Simulation summary

Q: What does DFT (PBEsol) give for Zn2KBO3Cl2 (space group R32) (-0.8% (0001) biaxial strain)?
A: The atomic volume is 20.2 Å^3/atom.

Task: estimate the mBJ result for spinel magnesium gallate (space group Fd$\bar{3}$m) (-3% biaxial strain in the (001) plane, other dimensions held).
Answer: electron effective mass m* 0.40 m₀